Calculated properties

compound, space group, system, theory, lowest optical phonon at the zone centre (negative if imaginary) [cm⁻¹]
ordered Ba0.25Sr0.5Ca0.25Se, P2/m, -, HSE06 hybrid DFT, 64.71
ordered MgSn0.5Si0.5N2, I-42m, -, PET-OMat-S+D3(BJ) (machine-learned potential), 200.4
RaBaSe2, R-3m, -, HSE06 hybrid DFT, 61.05
H, Pa-3, 2 GPa, PET-OMAD-S+D3(BJ) (machine-learned potential), -349.6
LaBiScAlO6, R3, -, DFT (PBEsol), 89.20
O, Cmcm, -, r2SCAN+D3(BJ), 99.71
ScRhAu2, P4/mmm, "uniaxial [110] strain of +3%, laterally clamped", HSE06 hybrid DFT, 88.78
Mg3BeSeTe3, Pmm2, -, HSE06 hybrid DFT, 54.62